First-principles data

Compound  Symmetry  Method  Calculated band gap [eV]
MgCdZn<sub>2</sub>Te<sub>4</sub>  No. 38  r2SCAN+D3(BJ)  1.74
BaSrCa<sub>3</sub>Te<sub>5</sub>  No. 8  HSE06  2.16